{"formula": "Ti4HfC5", "sg": "C2/m, monoclinic", "xc": "DFT (r2SCAN)", "density of states within about 0.2 eV of the Fermi energy [states/eV per atom]": 0.131}
{"formula": "(11-20)-oriented NiTaSi surface", "sg": "R-3m, rhombohedral", "case": "5.8 Å thick film", "xc": "MS-B86bl", "work function φ [eV]": 4.21}
{"formula": "AlCo3Y2Ge4", "sg": "P-4m2, tetragonal", "case": "gallium dopant on an aluminum site, substituted fraction x = 1/4", "xc": "DFT (r2SCAN)", "remark": "doubtful: the cells may be in different spin or electronic states, so their differences needn't come from the stated change", "density of states within about 0.4 eV of the Fermi energy [states/eV per atom]": 0.485, "spin polarization around the Fermi energy [%]": -10.96, "total spin moment ms of the cell [μB]": 4.938, "maximum atom-resolved spin moment [μB]": 1.513}
{"formula": "Ni3Si4", "sg": "P-1", "case": "neutral Ni vacancy (8-fold site), 35-atom cell", "xc": "hybrid DFT (HSE06)", "density of states within about 0.4 eV of the Fermi energy [states/eV per atom]": 0.252}
{"formula": "Sn4Ag2Ni3Pd3", "sg": "P2/m, monoclinic", "xc": "DFT (r2SCAN)", "a-axis lattice constant [angstrom]": 5.571, "lattice parameter b [angstrom]": 4.480, "c-axis length [angstrom]": 7.766}
{"formula": "Ca3LaPt8", "sg": "P1", "case": "neutral Pt vacancy (site 4 of 4), 36-atom cell, from the pure elements", "xc": "r2SCAN+SOC", "remark": "doubtful: it includes the strain energy of another functional's geometry", "E_f [eV]": 2.35}
{"formula": "Ta2NbAsP2", "sg": "Amm2", "case": "(010) surface, 14.9 Å film", "xc": "hybrid DFT (HSE06)", "remark": "doubtful: it includes the strain energy of another functional's geometry", "surface energy [J m⁻²]": 2.81}
{"formula": "LiNbO3-type ZnTiO3", "sg": "R3c", "case": "Ag substituting for Zn, 25% Ag", "xc": "DFT (r2SCAN)", "total spin moment ms of the cell [μB]": 1, "maximum atom-resolved spin moment [μB]": 0.412}
{"formula": "CuGaAl", "sg": "P4/nmm", "case": "(100) surface, 16.3 Å film", "xc": "DFT (LDA)", "density of states within about 0.2 eV of the Fermi energy [states/eV per atom]": 0.349}
{"formula": "Ga2Fe3Nb", "sg": "P-3m1, trigonal", "xc": "DFT (r2SCAN)", "remark": "doubtful; without LO-TO splitting", "highest-frequency Γ mode without LO–TO splitting [cm⁻¹]": 266}
{"formula": "Nb10Si6C", "sg": "P-31m, trigonal", "case": "neutral niobium interstitial, 34-atom supercell", "xc": "hybrid DFT (HSE06)", "density of states within about 0.4 eV of the Fermi energy [states/eV per atom]": 0.389}
{"formula": "In2Ga2PAs3", "sg": "Fmm2", "case": "neutral As-on-P antisite, 32-atom cell, from the pure elements", "xc": "DFT (LDA)", "remark": "doubtful: it includes the strain energy of another functional's geometry", "E_f [eV]": -0.02}
{"formula": "Pt2PdTe6", "sg": "P-31m", "xc": "r2SCAN+D3(BJ)", "formation enthalpy [eV per atom]": -0.40}
{"formula": "(1 1 0)-oriented Al4Cu3Mn surface", "sg": "P4/mmm, tetragonal", "case": "10.3 Å thick film", "xc": "DFT (r2SCAN)", "remark": "doubtful", "density of states within about 0.2 eV of the Fermi energy [states/eV per atom]": 0.241}
{"formula": "Fe4Pt5", "sg": "I4/mmm", "xc": "MACE-MPA-0 (machine-learned potential)", "elastic stiffness coefficient c44 [GPa]": 122.0, "maximum zone-centre vibrational frequency of the computational cell [cm⁻¹]": 214.6, "Hill-averaged Poisson ratio": 0.313, "speed of sound (longitudinal, polycrystalline) [km s⁻¹]": 4.609, "isotropic aggregate VS [km s⁻¹]": 2.404, "Debye temperature from elastic wave velocities [K]": 329.5}
{"formula": "PdCo6", "sg": "R-3m, rhombohedral", "xc": "PBEsol+DMFT", "highest long-lived on-site d-electron moment in the paramagnetic (PM) phase [μB]": 0.983, "largest instantaneous d-electron local moment [μB]": 1.682}